First-principles data

At the r2SCAN level, Mg2Rh5PtB2 (P4/mbm, #127) shows a 400–700 nm absorption cross section per volume of a sphere in water in the small-particle limit of 16 μm²/μm³ and a 700–1350 nm absorption cross section per volume of a sphere in water in the small-particle limit of 4.1 μm²/μm³.
At the r2SCAN level, In3Ga4Sn4 (Amm2, #38) shows an ωp of 6.41 eV, an RMS Fermi velocity of 9.60 ×10⁵ m/s, a product of electrical resistivity ρ and carrier mean free path λ of 12.4 ×10⁻¹⁶ Ω m², an ωp,min of 5.55 eV, a maximum Drude plasma frequency of 6.92 eV and a best-axis ρλ of 11.1 ×10⁻¹⁶ Ω m².